When the Sr_La–Al_La pair in hexagonal lanthanum oxide (charge 0, spin 1/2, about C1 symmetry, nucleus: La with 7 O at 2.35 to 2.76 Å, 2.75 Å from the atom with the most spin) is calculated with DD-PBE0 on HSE06 geometries (remark: a lower, rearranged state exists; the isotropic part lacks core polarization), the ¹³⁹La Fermi contact hyperfine coupling is -18.7 MHz and the anisotropic ¹³⁹La hyperfine coupling constant b (A∥ = a + 2b) is 0.47 MHz.